Q: What does r2SCAN give for pyrochlore La2Hf2O7 in Fd-3m?
A: The ΔH_f is -3.85 eV atom⁻¹.

Task: estimate the r2SCAN+rVV10 result for rhombohedral Bi2Se3 in R-3m.
Answer: ΔH_f -0.44 eV atom⁻¹
Measurements on it find a formation enthalpy of -140 kJ/mol (tetradymite type, 273 K).